DFT results

Zr3W3N in #227; G0W0@r²SCAN; lifetime of electrons at 2 eV by G0W0 8.9 fs; inelastic mean free path of electrons at 2 eV by G0W0 1.9 nm; inelastic mean free path of electrons at 5 eV by G0W0 0.4 nm; lifetime of holes at 2 eV by G0W0 4.6 fs; inelastic mean free path of holes at 2 eV by G0W0 0.5 nm
HfZr3O in #2, start: r²SCAN; G0W0@r²SCAN; lifetime of electrons at 2 eV by G0W0 4.8 fs; inelastic mean free path of electrons at 2 eV by G0W0 1.3 nm; lifetime of holes at 2 eV by G0W0 3.1 fs; inelastic mean free path of holes at 2 eV by G0W0 0.6 nm; inelastic mean free path of electrons at 5 eV by G0W0 0.3 nm
Hf2ZrSi2 in #127; G0W0@r²SCAN; lifetime of electrons at 2 eV by G0W0 8.1 fs; inelastic mean free path of electrons at 2 eV by G0W0 3.2 nm; inelastic mean free path of electrons at 5 eV by G0W0 0.6 nm; lifetime of holes at 2 eV by G0W0 4.4 fs; inelastic mean free path of holes at 2 eV by G0W0 1.3 nm
Nb3P2 in P4/m, start: r²SCAN; G0W0@r²SCAN; lifetime of electrons at 2 eV by G0W0 7.0 fs; inelastic mean free path of electrons at 2 eV by G0W0 1.9 nm; lifetime of holes at 2 eV by G0W0 8.3 fs; inelastic mean free path of holes at 2 eV by G0W0 1.6 nm; inelastic mean free path of electrons at 5 eV by G0W0 0.4 nm
A15 Nb3Te; G0W0@r²SCAN; lifetime of electrons at 2 eV by G0W0 10.5 fs; inelastic mean free path of electrons at 2 eV by G0W0 3.9 nm; inelastic mean free path of electrons at 5 eV by G0W0 0.6 nm; lifetime of holes at 2 eV by G0W0 8.1 fs; inelastic mean free path of holes at 2 eV by G0W0 2.51 nm
Sc4Ni3Ga in #229; G0W0@r²SCAN; lifetime of electrons at 2 eV by G0W0 6.1 fs; inelastic mean free path of electrons at 2 eV by G0W0 1.53 nm; inelastic mean free path of electrons at 5 eV by G0W0 0.3 nm; lifetime of holes at 2 eV by G0W0 5.2 fs; inelastic mean free path of holes at 2 eV by G0W0 0.6 nm
Y2AgAl3 in R-3m; G0W0@r²SCAN; lifetime of electrons at 2 eV by G0W0 4.5 fs; inelastic mean free path of electrons at 2 eV by G0W0 2.2 nm; inelastic mean free path of electrons at 5 eV by G0W0 0.6 nm; lifetime of holes at 2 eV by G0W0 4.3 fs; inelastic mean free path of holes at 2 eV by G0W0 2.2 nm
Zr4Co2N in #227; G0W0@r²SCAN; lifetime of electrons at 2 eV by G0W0 4.6 fs; inelastic mean free path of electrons at 2 eV by G0W0 1.2 nm; inelastic mean free path of electrons at 5 eV by G0W0 0.4 nm; lifetime of holes at 2 eV by G0W0 3.7 fs; inelastic mean free path of holes at 2 eV by G0W0 0.2 nm
FeCo4Al3 in Im-3m, start: r²SCAN; G0W0@r²SCAN; lifetime of electrons at 2 eV by G0W0 8.3 fs; inelastic mean free path of electrons at 2 eV by G0W0 2.7 nm; lifetime of holes at 2 eV by G0W0 4.0 fs; inelastic mean free path of holes at 2 eV by G0W0 0.6 nm; inelastic mean free path of electrons at 5 eV by G0W0 1.3 nm; ratio of majority to minority electrons' paths at 2 eV by G0W0 3.98
W5Ge3 in #140; G0W0@r²SCAN; lifetime of electrons at 2 eV by G0W0 4.6 fs; inelastic mean free path of electrons at 2 eV by G0W0 1.2 nm; inelastic mean free path of electrons at 5 eV by G0W0 0.6 nm; lifetime of holes at 2 eV by G0W0 7.4 fs; inelastic mean free path of holes at 2 eV by G0W0 2.31 nm
La2TeBr2 in #166; G0W0@r²SCAN; lifetime of electrons at 2 eV by G0W0 1.7 fs; inelastic mean free path of electrons at 2 eV by G0W0 0.3 nm; inelastic mean free path of electrons at 5 eV by G0W0 0.4 nm
Nb3Se4 in #176; G0W0@r²SCAN; lifetime of electrons at 2 eV by G0W0 6.0 fs; inelastic mean free path of electrons at 2 eV by G0W0 1.0 nm; inelastic mean free path of electrons at 5 eV by G0W0 0.4 nm; lifetime of holes at 2 eV by G0W0 5.2 fs; inelastic mean free path of holes at 2 eV by G0W0 1.3 nm
MgTi3N4 in #221; G0W0@r²SCAN; lifetime of electrons at 2 eV by G0W0 3.0 fs; inelastic mean free path of electrons at 2 eV by G0W0 0.63 nm; inelastic mean free path of electrons at 5 eV by G0W0 0.5 nm; lifetime of holes at 2 eV by G0W0 9.2 fs; inelastic mean free path of holes at 2 eV by G0W0 3.7 nm
Zr4TaN4 in #87; G0W0@r²SCAN; lifetime of electrons at 2 eV by G0W0 8.4 fs; inelastic mean free path of electrons at 2 eV by G0W0 3.6 nm; inelastic mean free path of electrons at 5 eV by G0W0 0.6 nm; lifetime of holes at 2 eV by G0W0 4.7 fs; inelastic mean free path of holes at 2 eV by G0W0 2.4 nm
Rh4Zn3Sb in Im-3m; G0W0@r²SCAN; lifetime of electrons at 2 eV by G0W0 9.9 fs; inelastic mean free path of electrons at 2 eV by G0W0 8.6 nm; inelastic mean free path of electrons at 5 eV by G0W0 1.7 nm; lifetime of holes at 2 eV by G0W0 4.5 fs; inelastic mean free path of holes at 2 eV by G0W0 1.1 nm
CuBe2 in #70; G0W0@r²SCAN; lifetime of electrons at 2 eV by G0W0 18.2 fs; inelastic mean free path of electrons at 2 eV by G0W0 13.6 nm; inelastic mean free path of electrons at 5 eV by G0W0 3.6 nm; lifetime of holes at 2 eV by G0W0 12.5 fs; inelastic mean free path of holes at 2 eV by G0W0 8.3 nm